DFT results

* Ca2Ni3CuSi2 in P3m1, N_i (q = 0), supercell of 32 atoms: r2SCAN largest atomic shift in the host crystal 0.416 angstrom
* Rb4AuBr3 in Cmmm, V_Rb (q = 0) (next to 1 Au and 5 Br), supercell of 32 atoms: r2SCAN total magnetic moment per cell 1 μ_B, largest atomic spin magnetic moment 0.311 μ_B
* Fe2P2O7 in C2/m, Ge substituting for P, 1 in 6: PBEsol+SOC total magnetic moment per cell 24.99 μ_B, largest atomic spin magnetic moment 3.726 μ_B, max. abs. orbital moment on a single atom 0.132 μ_B
* Sn2As2Se5 in P-3m1: r²SCAN+rVV10 a-axis length 3.956 angstrom, length of lattice vector c 16.32 angstrom
* CuAl2-type AgIn2, Hg_In, 1 in every 16 substituted: PBEsol electronic DOS in a window of about ±0.4 eV centered on the Fermi energy 0.365 states/eV per atom
* BeV2O6 in C2, v_O (q = 0) (site 1 of 3), supercell of 36 atoms: PBEsol calculated HOMO-LUMO energy gap ΔE_HL 0.000 eV
* A15 Cr3Rh in Pm-3n, Ca_Cr, 1 in every 24 substituted: PBEsol+DMFT largest persistent d-electron local moment in the paramagnet 2.172 μ_B, largest instantaneous d-shell magnetic moment 2.917 μ_B
* KH2PO4 in Fdd2, Ge_P, 1 in every 4 substituted: PBEsol calculated largest energy gap near the Fermi level 4.918 eV, calculated HOMO-LUMO energy gap ΔE_HL 0.068 eV [measured: undoped KH2PO4 (I-42d): band gap = 7.0 eV (298 K)]
* BaV2P2 in I4/mmm, C_P, 1 in every 10 substituted: HSE06 (remark: doubtful: it includes the strain energy of another functional's geometry) ΔE_sub 1.8 eV
* NbCrNi14 in P4/mmm: mBEEF electronic DOS in a window of about ±0.4 eV centered on the Fermi energy 0.819 states/eV per atom, spin polarization near the Fermi level -29.02 %, largest atomic spin magnetic moment 2.618 μ_B
* ZrTi4NbN6 in P3m1, V_Ti (q = 0) (site 3 of 4), supercell of 48 atoms: optB88-vdW (remark: doubtful: the cells may differ in a second way, such as a distortion that only some of them made, so their differences needn't come from the stated change) electronic DOS in a window of about ±0.4 eV centered on the Fermi energy 0.395 states/eV per atom
* KBaSb in F-43m, Si_Sb, 1 in every 8 substituted: PBEsol ΔE_sub 2.7 eV